DFT results

ωB97X-D3(BJ) predicts that gaseous Mg(OEt)⁻ (singlet, anion of: ethoxomagnesium) has an internuclear separation R(Mg–O) of 1.866 Å.